Formula  Space group  Method  Bulk elastic modulus [GPa]
HfSb  P2₁3  DFT (PBEsol)  121